Simulation summary

rMS-RPBEl run on WNi2 (P6/mmm) finished: calculated energy band gap = 0.00 eV
PET-OMat-S (machine-learned potential) run on orthorhombic Hg₂ZnAu₆Pt₃ (Cmm2), +2% biaxial strain in (100), no Poisson relaxation finished: lowest optical-branch frequency at the BZ center (negative for an imaginary mode) = 30.82 cm^-1
r2SCAN meta-GGA run on tetragonal Al₂Ru (I4/mmm) finished: density ρ = 6.256 g cm⁻³, nearest-neighbor distance averaged over all atoms = 2.584 Å, lattice constant a = 3.122 Å, c-axis length = 8.445 Å, average nearest-neighbor distance at the 12-coordinate Al site = 2.742 Å; vs experiment: Al2Ru (Fddd): density 6.206 g/cm³ (X-ray)
GAM run on Cs2CdZnF6 (Fm-3m) finished: ν (Hill average) = 0.298, longitudinal sound velocity v_l (polycrystalline) = 4.261 km/s, transverse acoustic velocity v_T in polycrystalline form = 2.285 km/s, elastic Debye temperature θ_D = 292.5 K
r2SCAN meta-GGA run on hexagonal AlCd₂ (P6̄2m) (remark: doubtful) finished: N(E) within ~0.2 eV of E_F = 0.326 states/eV per atom
SevenNet-l3i5 (machine-learned potential) run on SiGe4C (Cm) (remark: doubtful: it relaxed to a cell whose proportions differ from the given one's by over 8%) finished: B_0 = 68 GPa
SevenNet-l3i5 (machine-learned potential) run on monoclinic ordered Ge₀.₅Sn₀.₅S₀.₇₅Se₀.₂₅ (Cm) (remark: without LO-TO splitting) finished: top zone-centre optical mode = 244 cm^-1
HSE06+D3(BJ) run on PtClBr3 (Cc) finished: CBM effective mass = 2.17 m0
vdW-DF-cx run on orthorhombic In₂AgNi₃Au₂ (C222) finished: calculated energy band gap = 0.00 eV
SevenNet-l3i5 (machine-learned potential) run on tetragonal ordered Al₀.₅In₀.₅O (I4mm) finished: volume = 15.8 Å³/atom
PBE0-1/3 run on Ga7NAs6 (R3m) finished: calculated energy band gap = 0.60 eV
PBEsol+SOC run on rhombohedral Pd₃Mg₂As (R3̄m) finished: N(E) within ~0.2 eV of E_F = 0.518 states/eV per atom